First-principles data

## WSSe, nanosheet, +3% biaxial strain in its plane
WC results
calculated VBM–CBM gap: 1.2 eV

## zinc-blende beryllia, -0.8% biaxial strain in the (111) plane
DFT (PBE) results
static dielectric constant κ: 7
experimental value: unstrained BeO (P63mc): static permittivity 6.6